DFT results

compound  system  theory  cell parameter a [Å]  b lattice parameter [Å]  thickness excluding van der Waals radii [Å]
WMo2Se6  sheet  PBEsol  3.268  16.98  3.338